Simulation summary

At the DFT-r2SCAN level, α-quartz-type GaAsO4 (P3121) shows a shear modulus of 22.9 GPa, a Young's modulus of 57.2 GPa, a Poisson ratio of 0.25, a density of 4.20 g/cm³, a hydrostatic bulk modulus of 36.4 GPa and a universal anisotropy index of 0.53. Measurements on it find a density of 4.2 g/cm³ (hexagonal, calculated from X-ray cell). According to DFT-r2SCAN, PdBaNaH3 (P63/mmc) has a field gradient Vzz (Na) of -0.116 ×10²¹ V/m², a field gradient's asymmetry (Na) of 0.00, a quadrupole coupling size (Na) of 0.291 MHz, a highest NQR line (Na) of 0.146 MHz, a field gradient Vzz (Ba) of 11.0 ×10²¹ V/m² and a field gradient's asymmetry (Ba) of 0.00. According to DFT-r2SCAN, ReHfNa2O6 (I4/m) has a states at the Fermi level per eV per atom of its element (Hf 5d) of 0.31, a states at the Fermi level per eV per atom of its element (Re 5d) of 1.37 and a states at the Fermi level per eV per atom of its element (O 2p) of 0.11. According to r²SCAN+U, Np2Tl5Cl12 (P1) has a mean Bader charge (Tl) of 0.76 e, a mean Bader charge (Np) of 2.22 e and a mean Bader charge (Cl) of -0.69 e. According to r²SCAN+rVV10 shifted to the HSE06 gap, C12H11BrN2O2S (P-1) has a refractive index at long wavelengths of 1.95, an electronic permittivity of 3.79, a refractive index at 589 nm of 2.12, a birefringence at long wavelengths of 0.683, a birefringence at 589 nm of 1.005 and an onset of direct absorption at 1 per μm of 2.78 eV. At the r²SCAN + spin-orbit coupling level, MgCuYTe3 (P21/m) shows a valence spin splitting of 0.00 meV, a valence spin splitting coefficient α of 0.00 eV Å, a conduction spin splitting of 0.00 meV and a conduction spin splitting coefficient α of 0.00 eV Å. According to DFT-r2SCAN, Pt3PdSr2As4 (P-4m2) has a nearest neighbours (Pt–As) of 2.51 Å, a nearest neighbours (Pd–As) of 2.59 Å and a nearest neighbours (Sr–As) of 3.34 Å. At the DFT-r2SCAN level, CaMgPO4F (C2/c) shows an electron effective mass of 0.52 electron masses.